DFT results

Within SevenNet-l3i5+D3(BJ) (machine-learned potential), Bi2TaAsO8 (P2/c) (remark: without LO-TO splitting) is found to have a highest phonon wavenumber at q = 0 (without LO–TO splitting) of 865 1/cm.
CoFe8Pd3 (P2/m) was studied in EAM (force field) (remark: without LO-TO splitting), where its highest phonon wavenumber at q = 0 (without LO–TO splitting) equals 251 1/cm.
C10H10Br4N2Pt (C2/m) was studied in PET-MAD-S 1.6+D3(BJ) (machine-learned potential) (remark: without LO-TO splitting), where its highest phonon wavenumber at q = 0 (without LO–TO splitting) equals 3238 1/cm.
Li2RhGa (F-43m) (-2.4% equibiaxial strain in (001)) was studied in rev-vdW-DF2 (remark: without LO-TO splitting), where its highest phonon wavenumber at q = 0 (without LO–TO splitting) equals 445 1/cm.